Calculated properties

[r2SCAN meta-GGA] orthorhombic CuPdHf4 in Cmmm: formation energy = -0.34 eV per atom
[r2SCAN meta-GGA] orthorhombic CoRhPtW in Pma2, periodic 2/2 multilayer: magnetic moment = 0.35 μB per atom
[vdW-DF2] monoclinic TiCr2Se4 in C2/m: magnetic moment = 1.06 μB per atom
[TM] tetragonal Ti2PbBaS6 in P4/mmm, periodic 1/1 multilayer (remark: doubtful: it includes the strain energy of another functional's geometry): formation energy = -1.35 eV per atom
[vdW-DF3-opt2] orthorhombic NiTa in Pmma: density of states within about 0.4 eV of the Fermi level = 0.979 states/eV per atom
[PET-MAD-S 1.6 (machine-learned potential)] orthorhombic TiZrS2 in Pmmn, periodic 2/2 multilayer: formation energy = -1.67 eV per atom
[DFT (PBEsol)] tetragonal Sn2Mg2Sr in I4/mmm: formation energy = -0.47 eV per atom
[LAK] MnP-type NiSi in Pnma: density of states within about 0.4 eV of the Fermi level = 0.265 states/eV per atom
[DFT-LDA] orthorhombic CuLiBa2As2 in Amm2, periodic 2/2 multilayer (remark: doubtful: it includes the strain energy of another functional's geometry): formation energy = -0.76 eV per atom
[r2SCAN meta-GGA] trigonal SnCr6Ge in P-3m1, periodic 2/2 multilayer: volume = 13.0 Å³ per atom
[DFT-LDA] beta-gallium nitride: static dielectric constant = 10.1; vs observed: static permittivity 9.3 (zincblende)
[BEEF-vdW] ZnCdC2N4 in P-3m1, 3 + 3 superlattice: onset of strong absorption (10 per μm) = 3.755 eV, reflectance at 589 nm = 15.80 %, refractive index at 589 nm = 2.319, extinction coefficient at 589 nm = 0.000, refractive index at 193 nm = 2.130, extinction coefficient at 193 nm = 1.114
[vdW-DF2] orthorhombic Ru2Mn2ScLuSi4 in C222: density of states within about 0.4 eV of the Fermi level = 0.486 states/eV per atom, spin polarisation near the Fermi level = -2.15 %, largest spin moment on one atom = 2.528 μB
[DFT (PBEsol)] LaYScGaC in Pmmm, 1 + 1 superlattice: density of states within about 0.4 eV of the Fermi level = 0.596 states/eV per atom
[MS-PBEl] tetragonal AgRu4MoTi2 in P4/mmm: formation energy = -0.23 eV per atom
[r2SCAN meta-GGA] trigonal V4C2SnGe in P-3m1, periodic 2/2 multilayer: density = 6.920 g/cm³, mean distance to the nearest neighbour = 2.212 Å, lattice constant a = 3.053 Å, lattice constant c = 24.91 Å, mean distance from Sn to its 12 nearest neighbours = 2.956 Å, mean distance from Ge to its 12 nearest neighbours = 2.830 Å